Calculated properties

Formula & Space group & Method & Volume per atom [Å^3/atom] \\
\hline
Sr-Al compound SrAl₄ & Fmmm & GGA-PBEsol & 21.8 \\